DFT results

With r2SCAN, we obtain for LaCu3Ni4O12 [Im-3, #204] a site magnetic moment (max.) of 0.93 μ_B, a spontaneous magnetization of 0.25 T, a magnitude of the spin polarization at the Fermi level of 100 % and a FM stabilisation energy against the most favourable competing order of 19 meV per magnetic atom.

Calculations on hexagonal Fe3Sn with r2SCAN yield a site magnetic moment (max.) of 2.78 μ_B, a spontaneous magnetization of 1.64 T, a magnitude of the spin polarization at the Fermi level of 31.8 % and a FM stabilisation energy against the most favourable competing order of 49 meV per magnetic atom. In the lab, Fe3Sn (P63/mmc) shows an ordered moment of 2.27 μB (D0_19, for Fe, 77 K) and a saturation magnetisation of 1.48 T (300 K).

With r²SCANh, we obtain for ZrRhSb [P6_3/mmc, #194] a site magnetic moment (max.) of 0.09 μ_B and a spontaneous magnetization of 0.03 T.

With r2SCAN, we obtain for Ba3Ti3O8 [P4/mmm, #123] (remark: the magnetic order is undecided) a site magnetic moment (max.) of 0.34 μ_B.